First-principles data

Compound, Space group, Method, V/N [Å^3/atom]
Ag3Bi2SbS6, P-3m1, r2SCAN, 22
ordered Hf0.75Zr0.25C, Pm-3m, PBEsol, 12